- AlFe$_2$GaRh$_2$Ti$_2$ (space group P-4m2), neutral titanium antisite on the iron site, 32-atom simulation cell, with respect to the elemental phases: PBEsol defect formation energy 1.29 eV
- intermetallic YPd$_4$Al$_3$ (space group R-3m), gallium substituting for aluminum (7-fold site), sublattice concentration 1/12: PBEsol substitution energy E$_{sub}$ 0.34 eV
- intermetallic Cu$_2$Ag$_4$Au$_2$Al (space group Cm): HSE12 cell volume per atom 16.1 Å³ per atom
- (1 0 1) intermetallic MgHf$_4$Zr$_5$ surface (space group P4/mmm), film thickness 9.3 Å: r2SCAN γ$_{surf}$ 1.79 J m⁻²
- Ti2Ir3Rh3 (space group P-6m2): BLYP N(E) within ~0.4 eV of E$_F$ 0.825 states/eV per atom
- (0 0 1) H$_2$InO$_5$P surface (space group P-1), film thickness 13.0 Å: HSE06 theoretical band-gap energy 5.13 eV
- sodium monophosphide (NaP) (space group P2$_1$2$_1$2$_1$): HSE06 theoretical band-gap energy 1.59 eV
- intermetallic Pd$_3$Ni$_4$ (space group R3m): PBEsol lowest optical phonon frequency at Γ (imaginary shown as negative) 53.94 cm^-1
- full-Heusler Co$_2$FeSi, nickel substituting for silicon, sublattice concentration 1/8: r2SCAN a-axis length 5.585 Å, mean distance between the dopant and its 8 nearest neighbours 2.462 Å, ΔV$_{atom}$/V$_{atom}$ -0.752 %
- (10-11) intermetallic ScPd$_3$Au$_3$ surface (space group R-3), film thickness 11.8 Å: r2SCAN N(E) within ~0.2 eV of E$_F$ 0.407 states/eV per atom
- ordered Ta$_{1.75}$Nb$_{0.25}$C (space group Pm): PET-OMat-S (machine-learned potential) G$_H$ 112.7 GPa, modulus of elasticity (Hill average) 292.9 GPa, maximum zone-centre phonon frequency ω$_{max}$ of the modelled cell 648.6 cm^-1, energy of mixing ΔE$_{mix}$ (reference states: Nb$_2$C and Ta$_2$C, both in space group Pnma) 2.617 meV per atom, Poisson's ratio from the Hill-averaged bulk and shear moduli 0.299, longitudinal wave speed c$_L$ in a polycrystal 5.312 km/s
- Cd2Zn3S5 (space group C2): PBEsol cell volume per atom 21.2 Å³ per atom